{"formula": "Cu2CaSi", "sg": "No. 194", "xc": "PET-MAD-S 1.6 (machine-learned potential)", "shear modulus (Hill average) [GPa]": 42.32, "Young's modulus (Hill average) [GPa]": 106.1, "elastic constant C11 [GPa]": 189.3, "elastic constant C12 [GPa]": 48.32, "elastic constant C13 [GPa]": 23.51, "elastic constant C33 [GPa]": 106.8}
{"formula": "GaAl3Ti2Lu", "sg": "No. 42", "xc": "PET-OMAD-S (machine-learned potential)", "shear modulus (Hill average) [GPa]": 53.17, "Young's modulus (Hill average) [GPa]": 133.4, "highest zone-centre vibration of the computed cell [cm⁻¹]": 364.5, "energy of mixing from LuTi2Ga4 and LuTi2Al4 in the I4/mmm structure [meV/atom]": -4.864, "Poisson's ratio (Hill average)": 0.254, "longitudinal speed of sound in a polycrystal [km/s]": 5.282}
{"formula": "TaLi3S4", "sg": "No. 215", "xc": "PET-OMat-S (machine-learned potential)", "shear modulus (Hill average) [GPa]": 6.53, "Young's modulus (Hill average) [GPa]": 16.44, "elastic constant C11 [GPa]": 30.66, "elastic constant C12 [GPa]": 1.74, "elastic constant C44 [GPa]": 3.58, "Poisson's ratio (Hill average)": 0.259}
{"formula": "Ga2Au4YLa5", "sg": "No. 107", "xc": "PET-OMat-S (machine-learned potential)", "shear modulus (Hill average) [GPa]": 23.74, "Young's modulus (Hill average) [GPa]": 63.10, "elastic constant C11 [GPa]": 98.61, "elastic constant C12 [GPa]": 45.22, "elastic constant C13 [GPa]": 43.72, "elastic constant C33 [GPa]": 91.66}